Calculated properties

We ran ωB97X-D3(BJ) on the post-reaction complex of the ligand exchange HfCl4 + In(CH3)3 → Hf(CH3)Cl3 + In(CH3)2Cl in the gas phase (singlet) and found that its Hf-Cl distance (bond that the reaction breaks) is 2.56 Å, its Hf-Cl Mayer bond order (bond that the reaction breaks) is 0.59, its In-C distance (bond that the reaction breaks) is 4.36 Å, its In-C Mayer bond order (bond that the reaction breaks) is 0.00, its Hf-C distance (bond that the reaction forms) is 2.17 Å and its Hf-C Mayer bond order (bond that the reaction forms) is 1.15.
We ran CCSD(T)//ωB97X-D3(BJ) on the gas-phase abstraction SiH3N(CH3)2 + CF3 → SiH2N(CH3)2 + CHF3 and found that its reaction enthalpy at 298 K is -73.5 kJ/mol.
When a vanadium-on-zinc substitution in zinc monoxide (ZnO) (in its lowest form at each charge) is calculated with DFT-HSE06 (remark: not checked against measurements), the transition level above the valence band top at a hydrostatic volume change of -1.5% (+3/+2) is 0.615 eV, the transition level above the valence band top at a hydrostatic volume change of +1.5% (+3/+2) is 0.851 eV, the transition level above the valence band top at -2% biaxial strain in the (001) plane (+3/+2) is 0.551 eV, the transition level above the valence band top at +2% biaxial strain in the (001) plane (+3/+2) is 0.945 eV, the transition level above the valence band top at -1% strain under uniaxial stress along [100] in the most favourable orientation (+3/+2) is 0.684 eV and the transition level above the valence band top at +1% strain under uniaxial stress along [100] in the most favourable orientation (+3/+2) is 0.739 eV.
When a freestanding (001)-oriented monoclinic Hf0.5Zr0.5O2 (P21/c) thin film with a thickness of 6 cation layers (Hf and Zr in alternate planes, 2×1 cell, bare, doped with 2 Sm for Hf and 1 O vacancy per 53 Å² cell, dopants in the outermost cation layer at the face with the lower vacuum level before doping) is calculated with r2SCAN+rVV10 (remark: not checked against measurements), the mean change on doping in the bond vectors of cation layer 1 (counted from the face with the higher vacuum level before doping) is 0.01 Å, the mean change on doping in the bond vectors of cation layer 2 (counted from the face with the higher vacuum level before doping) is 0.03 Å, the mean change on doping in the bond vectors of cation layer 3 (counted from the face with the higher vacuum level before doping) is 0.06 Å, the mean change on doping in the bond vectors of cation layer 4 (counted from the face with the higher vacuum level before doping) is 0.11 Å, the mean change on doping in the bond vectors of cation layer 5 (counted from the face with the higher vacuum level before doping) is 0.25 Å and the mean change on doping in the bond vectors of cation layer 6 (counted from the face with the higher vacuum level before doping) is 0.84 Å.
We ran PBEsol at r2SCAN's lattice on the B_Si–Fe_i complex in elemental silicon (Si) (charge +1, Cs but nearly C3v symmetry) and found that its mean distance from B to 4 Si neighbours (for the defect's B, 64-site cell, one k-point) is 2.112 Å.
We ran rev-vdW-DF2 on Al(CH3CH(CH2)CH3)3Cl adsorbed on Al/Cu-terminated η2-CuAl(001) (axes b < c < a) and found that its shortest bond from adsorbate C to surface Al is 2.51 Å, its shortest bond from adsorbate Cl to surface Al is 2.31 Å, its longest Al-C bond length within the adsorbate is 2.05 Å, its longest C-C bond length within the adsorbate is 1.54 Å and its Al-Cl bond length within the adsorbate is 2.40 Å.
When C at a vacancy trap on the Al sublattice of Al3Ru2 in I4/mmm (the lowest of the inequivalent Al sites, C next to 4 Ru and 1 Al) is calculated with DFT-r2SCAN, the Bader charge of C is -1.02 e and the Bader volume of C is 10.1 Å³.
When Mg-doped m-ZrO2 (space group P21/c), 3.12 cat.% Mg, with 1.56% compensating and 3.12% uncompensated vacancies on the O sites (stress-free, one quasi-random Zr31MgO61 cell) is calculated with DFT-r2SCAN (remark: not checked against measurements), the mean static permittivity (at fixed strain) is 19.9, the mean optical permittivity is 5.37, the lowest principal static permittivity (at fixed strain) is 16.9, the middle principal static permittivity (at fixed strain) is 20.9 and the highest principal static permittivity (at fixed strain) is 22.1.
We ran ωB97M-V/SMD//B3LYP-D4 on the second TS of Si-N bond scission by HF in aqueous solution (SiF3-N(SiH3)2 cluster model of silicon nitride) (4 further explicit waters, etchant at 1 mol/L, associative path; at this point: H transfer) and found that its Si-N Wiberg bond order (bond to the leaving group) is 0.60, its intrinsic atomic orbital charge on the central Si is 2.02 e and its intrinsic atomic orbital charge on the leaving N is -1.20 e.
When an In atom (bonded to 5 O; to 6 O without the defect; 3.77 Å from the defect) at an O vacancy holding one H (charge +1; as H on metal; the missing O was bonded to 4 In; nearest metals In at 1.9 Å, In at 2.3 Å, In at 2.6 Å, In at 2.8 Å and In at 3.3 Å) in non-crystalline In-Ga oxide of metal composition In:Ga = 3:1 is calculated with HSE06 on r2SCAN geometries (remark: such values missed their lab check, which had only other elements; a learned potential made the glass), the quadrupole coupling C_Q of ¹¹⁵In is -192 MHz.
We ran LAK on r2SCAN geometries on an O atom (bonded to 1 In, 1 Ga and 2 Zn; to 2 In, 1 Ga and 1 Zn without the defect; 2.45 Å from the defect) at interstitial H (charge -1; as H on metal; nearest metals In at 1.8 Å, Ga at 1.9 Å, In at 2.5 Å, Zn at 2.6 Å and In at 3.2 Å) in amorphous In-Ga-Zn oxide (In:Ga:Zn = 2:3:1) (remark: such values missed their lab check; a learned potential made the glass; usually not the lowest form at this charge; the sign means little, as η is near 1) and found that its quadrupole coupling C_Q of ¹⁷O is 1.08 MHz.
We ran ωB97M-V/SMD//B3LYP-D4 on the aqueous-phase oxidation of Zn(OH)(H2O)2-SeH (a model cluster for ZnSe) with Br2 at the Zn-Se bond (3 further explicit waters, etchant at 1 mol/L, multistep oxidation) (remark: this method missed its lab check; the metal has fewer neighbors than in many solids, so may react far more easily than its film; the metal may hold too few waters; ωB97M-V's barriers on metals are below measured ones) and found that its Gibbs energy barrier at 25 °C (largest rise from the reactants or any minimum reached first) is 11.3 kJ/mol and its log10 of the Eyring rate per bond in s⁻¹ (25 °C, 1 mol/L of etchant) is 10.8.